Computed values

Ga4Al2N3As2P (R3, rhombohedral) by WC (remark: doubtful: it includes the strain energy of another functional's geometry) -> energy relative to the composition-weighted average of Ga4Al2N3P3 and Ga4Al2N3As3 in their R3 forms 2.516 meV per atom